| Crystal | Symmetry | Method | Bulk modulus [GPa] | measured |
|---|---|---|---|---|
| As₄GeSiZn₂ | I4̄, tetragonal | r2SCAN+rVV10 | 76 | - |
| GePrSn | Cmcm, orthorhombic | r2SCAN+rVV10 | 69 | - |
| Ga2Al2SiO8 | C2/m | r2SCAN | 193 | - |
| InWO4 | P-1 | r2SCAN | 30 | - |
| Cd₂N₄SiSn | Pmn2₁, orthorhombic | r2SCAN | 157 | - |
| AuNb₆Rh | Pm3̄, cubic | r2SCAN | 203 | - |
| CLa₃Pb | Pm3̄m, cubic | r2SCAN+rVV10 | 66 | - |
| Al₂GeSi₃W₃ | C2, monoclinic | r2SCAN | 209 | - |
| CdCu₂GeSe₂Te₂ | C2, monoclinic | r2SCAN+rVV10 | 60 | - |
| K₂O₇Sn₃ | Pnma, orthorhombic | r2SCAN | 96 | - |
| MnPZr | Pnma, orthorhombic | r2SCAN | 159 | - |
| GaTcTi | I4mm, tetragonal | r2SCAN | 186 | - |
| AuCaRh | Imma, orthorhombic | r2SCAN | 116 | - |
| cobaltite (cobalt arsenic sulfide) | - | r2SCAN+rVV10 | 149 | - |
| NiPZr₄ | P4/nbm, tetragonal | r2SCAN | 134 | - |
| half-Heusler AlLiSi | - | r2SCAN | 67 | - |
| MnTe2 | Pnnm | r2SCAN | 39 | bulk modulus 36 GPa (marcasite) |
| cobalt thiogallate | I4̄, tetragonal | r2SCAN+rVV10 | 53 | - |
| As₃Ga₄N | P4̄3m, cubic | r2SCAN | 88 | - |
| FeNi7 | P4/mmm | r2SCAN | 214 | - |
| PbSi₇ | P4̄3m, cubic | r2SCAN | 82 | - |
| Cr3S4-type FeTi2S4 | C2/m | r2SCAN | 72 | - |
| Ba₂₄Mo₇NbO₄₈ | P1, triclinic | r2SCAN | 88 | - |
| zirconium nitride fluoride | R3̄m, rhombohedral | r2SCAN | 184 | - |